orthorhombic Cd3ZnO4 in #31, Cd(Zn), in the growth that favours it most / r2SCAN with HSE06 band edges / defect formation energy ΔHD,q (q = 0, EF = EV): 0.38 eV
hexagonal WMo3Se8 in #187, V(Se), site 2h at 1/3 2/3 0.44, in the growth that favours it most / r2SCAN+rVV10 with HSE06 band edges / defect formation energy ΔHD,q (q = 0, EF = EV): 2.16 eV / defect formation energy ΔHD,q (q = -1, EF = EV): 3.07 eV / defect formation energy ΔHD,q (q = -2, EF = EV): 4.54 eV
trigonal BiGeTe3 in #162, V(Ge), in the growth that favours it most / r2SCAN+rVV10 with HSE06 band edges / defect formation energy ΔHD,q (q = -4, EF = EV): 2.86 eV
double perovskite Sr2InTaO6, V(Sr), in the growth that favours it most / r2SCAN with HSE06 band edges / defect formation energy ΔHD,q (q = +2, EF = EV): 2.36 eV / defect formation energy ΔHD,q (q = +1, EF = EV): 3.09 eV / defect formation energy ΔHD,q (q = -1, EF = EV): 4.88 eV / defect formation energy ΔHD,q (q = -2, EF = EV): 6.21 eV
CaLaAgTe3 in P21/m, Ca on Ag's site, in the growth that favours it most / r2SCAN+rVV10 with HSE06 band edges / defect formation energy ΔHD,q (q = +1, EF = EV): 1.24 eV / defect formation energy ΔHD,q (q = 0, EF = EV): 2.47 eV
Mg2Mo3O8 in P63mc, Mo on Mg's site, site 2b at 1/3 2/3 0.39, in the growth that favours it most / r2SCAN with HSE06 band edges (remark: further charges may be stable) / defect formation energy ΔHD,q (q = +3, EF = EV): -1.73 eV / defect formation energy ΔHD,q (q = +2, EF = EV): -1.31 eV / defect formation energy ΔHD,q (q = +1, EF = EV): -0.60 eV / defect formation energy ΔHD,q (q = 0, EF = EV): 1.17 eV
BaCN2 in R-3c, Ba vacancy, in the growth that favours it most / r2SCAN with HSE06 band edges (remark: further charges may be stable; By its imaginary polar vibration the perfect crystal would distort at 0 K, and these numbers are for the undistorted form) / defect formation energy ΔHD,q (q = -1, EF = EV): 5.84 eV / defect formation energy ΔHD,q (q = -2, EF = EV): 7.38 eV
hexagonal platinum dioxide (PtO2) in #186, Cu(i), in equilibrium with the phases into which the crystal would decompose / r2SCAN+rVV10 with HSE06 band edges (remark: further charges may be stable) / defect formation energy ΔHD,q (q = +1, EF = EV): 1.34 eV / defect formation energy ΔHD,q (q = 0, EF = EV): 3.75 eV
monoclinic rubidium lanthanum tungstate (RbLaW2O8) in #12, Ba(Rb), in the growth that favours it most / r2SCAN with HSE06 band edges (remark: further charges may be stable) / defect formation energy ΔHD,q (q = +1, EF = EV): -3.49 eV / defect formation energy ΔHD,q (q = 0, EF = EV): 0.67 eV
tetragonal Cu3AsS4 in #121, V(As), in the growth that favours it most / r2SCAN with HSE06 band edges (remark: further charges may be stable) / defect formation energy ΔHD,q (q = +1, EF = EV): 1.12 eV / defect formation energy ΔHD,q (q = -1, EF = EV): 2.22 eV / defect formation energy ΔHD,q (q = -2, EF = EV): 3.16 eV / defect formation energy ΔHD,q (q = -3, EF = EV): 4.50 eV
CaAl2Si2-type BaCd2As2 in P-3m1, K on Ba's site, in the growth that favours it most / r2SCAN+rVV10 with HSE06 band edges / defect formation energy ΔHD,q (q = 0, EF = EV): 0.16 eV / defect formation energy ΔHD,q (q = -1, EF = EV): 0.17 eV
SnSiSe3 in P21/c, Sb on Sn's site, in the growth that favours it most / r2SCAN+rVV10 with HSE06 band edges (remark: further charges may be stable) / defect formation energy ΔHD,q (q = +1, EF = EV): -0.48 eV / defect formation energy ΔHD,q (q = 0, EF = EV): 0.90 eV / defect formation energy ΔHD,q (q = -1, EF = EV): 2.27 eV
monoclinic Ba2Sn3O8 in #12, H(i), in the growth that favours it most / r2SCAN with HSE06 band edges (remark: further charges may be stable) / defect formation energy ΔHD,q (q = +1, EF = EV): -1.97 eV / defect formation energy ΔHD,q (q = -1, EF = EV): 5.52 eV
wurtz-stannite Cu2CdSiSe4, V(Cd), in the growth that favours it most / r2SCAN with HSE06 band edges (remark: further charges may be stable) / defect formation energy ΔHD,q (q = -1, EF = EV): 2.02 eV / defect formation energy ΔHD,q (q = -2, EF = EV): 2.32 eV
K2AgSb3O9 in Pn-3, Sb on Ag's site, in the growth that favours it most / r2SCAN with HSE06 band edges (remark: further charges may be stable) / defect formation energy ΔHD,q (q = +2, EF = EV): -1.11 eV / defect formation energy ΔHD,q (q = +1, EF = EV): 0.36 eV
hexagonal SrAgP in #194, S(P), in the growth that favours it most / r2SCAN with HSE06 band edges / defect formation energy ΔHD,q (q = +1, EF = EV): 1.52 eV / defect formation energy ΔHD,q (q = 0, EF = EV): 2.41 eV